Formula & Method & Nearest-neighbour C_ads–Mo_surf distance [angstrom] & Nearest-neighbour O_ads–Mo_surf distance [angstrom] & max. C-C bond length (adsorbate) [angstrom] & d_C–O of the adsorbed species [angstrom] \\
\hline
CCHCHCH(O)CC(ads) on Mo(321) & rev-vdW-DF2 & 2.15 & 1.94 & 1.60 & 1.41 \\